First-principles data

## rhombohedral MgAl2GeO6 (space group #146)
hybrid DFT (HSE06) results
calculated lowest direct bandgap: 6.485 eV